First-principles data

formula & space group & system & method & density of states within about 0.4 eV of the Fermi level [states/eV per atom] \\
\hline
W2MoCrC4 & Pmm2 & Pmm2 order with 44% unlike pairs & WC & 0.247 \\